Task: estimate the DFT-r2SCAN result for the (100) surface of tetragonal perovskite barium titanate (BaO-terminated, with TiO2 beneath, from the bulk band edges).
Answer: VBM depth below vacuum 2.88 eV